DFT results

Formula & Symmetry & Functional & Volume per atom [Å^3/atom] \\
\hline
ZnGaInO₄ & No. 160 & optB88-vdW & 12.2 \\